1. zircon-type HfSiO4, Si vacancy (V(Si)), charge -2, spin 1, about C2 symmetry, nucleus: O with 2 Hf at 1.93 to 1.98 Å, 2.58 Å from the atom with the most spin, mean of 2 alike: HSE06 hybrid DFT (remark: this charge is never the stable one) ¹⁷O HFC principal value Aii (lowest in magnitude) -4.49 MHz, intermediate-magnitude principal value of the ¹⁷O hyperfine tensor -6.44 MHz, ¹⁷O principal hyperfine coupling constant (largest in magnitude) -11.8 MHz, core correction A1c to the ¹⁷O Fermi-contact hyperfine coupling 2.30 MHz
2. Mn diffusion along the Σ11 (113)[1-10] symmetric tilt grain boundary in fcc Cu: r2SCAN meta-GGA (remark: this method missed its lab check) vacancy-mediated migration barrier of substitutional Mn on Cu sites along [1-10], as an Mn–vacancy pair 0.60 eV, vacancy-mediated migration barrier of substitutional Mn on Cu sites along [33-2], as an Mn–vacancy pair 1.01 eV